| compound | space group | case | theory | HSE06 starting-point band gap for G0W0 [eV] |
|---|---|---|---|---|
| CuTi2O5 | C2/c | - | DFT (HSE06) | 3.45 |
| MnSb2F12 | P-1 | start: HSE06 | DFT (HSE06) | 4.30 |